Simulation summary

At the DFT (r2SCAN) level, interstitial Si (Siᵢ) in alpha-gallia (R3̄c, rhombohedral) (charge +4) shows a smallest eigenvalue of the on-site force-constant matrix of Si of 27.3 eV/Å², a middle eigenvalue of the on-site force-constant matrix of Si of 27.3 eV/Å² and a Si self-force constant along the stiffest principal axis of 39.7 eV/Å².